Calculated properties

* O4PtRu (space group Cmmm): r2SCAN meta-GGA volume-normalised absorption cross-section of a small spherical particle in water over 400–700 nm 11 μm²/μm³, volume-normalised absorption cross-section of a small spherical particle in water over 700–1350 nm 4.4 μm²/μm³
* Co4MnY (space group F-43m): r2SCAN meta-GGA ρ_calc 7.53 g/cm³
* Ca3N6Pu2Ta (space group C2/m): r2SCAN meta-GGA nitrogen 2p occupation number per atom 4.2, N 2p-band center vs. E_F (occupied states) -3.47 eV
* AgNb3VS8 (space group R3m): r²SCAN+rVV10 plasma energy 1.95 eV, Fermi velocity v_F (rms) 2.63 ×10⁵ m/s, ρ_0λ product 39.9 ×10⁻¹⁶ Ω m², minimum plasma frequency 0.15 eV, largest intraband plasma frequency 2.38 eV, best-axis ρλ 26.7 ×10⁻¹⁶ Ω m²